Calculated properties

We ran PBEsol+DMFT on the lanthanum titanium aluminum oxide LaTiAl₂O₆ (P3̄m1) and found that its computed band gap is 0.93 eV.

We ran rev-vdW-DF2 on Zr₃S₂Se₂Te₂ (P3̄m1) (ordered P3̄m1 structure with 17% unlike-atom pairs) and found that its formation enthalpy is -1.32 eV per atom.

When the Ni-Au-Al compound Ni₃AuAl₂ (P6/mmm) (lattice parameters set to Ni₃AuIn₂ values) is calculated with PBEsol+DMFT, the largest local d moment surviving at long times in the paramagnet is 0.139 μ_B, the largest instantaneous d-shell magnetic moment is 1.013 μ_B and the quasiparticle mass enhancement factor m*/m_b is 1.467.

When ordered Cd₀.₆Zn₀.₄Se₀.₆Te₀.₄ (Cm) (-2.25% [100] uniaxial strain, lateral dimensions fixed) is calculated with Stillinger-Weber (force field), the elastic strain energy is 4.440 meV per atom and the uniaxial stress (tension positive) is -2.308 GPa.

When Sc4AsSb2Bi (P2/m) (at 1 GPa) is calculated with SOGGA, the N(E) within ~0.2 eV of E_F is 0.194 states/eV per atom.

We ran LDA on In₃PAs₂ (Imm2) (remark: doubtful: it includes the strain energy of another functional's geometry) and found that its formation enthalpy is -0.21 eV per atom.

We ran HSE06 on Ni₂CoWMoSi₄ (C2) (at a pressure of 4 GPa) and found that its computed band gap is 0.00 eV.

We ran HSE06 on NaLaZr2O6 (R3) (-0.75% uniaxial strain along [1-100]) and found that its computed E_g (direct) is 5.654 eV, its elastic strain energy is 0.541 meV per atom and its uniaxial stress (tension positive) is -1.573 GPa.

We ran HSE06 on the magnesium lead zinc telluride Mg₂PbZnTe₄ (Pm) (uniaxially strained by +1% along [100]) and found that its computed E_g (direct) is 2.079 eV and its median photon energy hν for optical transitions is 4.701 eV.

When the scandium indium oxide Sc₂InO (R3̄m) is calculated with MACE-MPA-0 (machine-learned potential), the wavenumber of the lowest-lying optical phonon at the Brillouin zone centre (negative if imaginary) is 94.73 1/cm.

When the Y-Pt-Al compound Y₄PtAl₃ (Pmm2) is calculated with PET-OMat-S (machine-learned potential), the formation enthalpy is -0.64 eV per atom.

We ran r2SCAN+rVV10 on the Nb-W-Mo compound Nb₃W₆Mo₂ (C2/m) and found that its computed band gap is 0.00 eV.